DFT results

Compound; Space group; Theory; C33 [GPa]; C44 [GPa]; Isotropic Poisson ratio (VRH)
trigonal La₂SnI₂; #164; rVV10; 30.62; 9.79; 0.294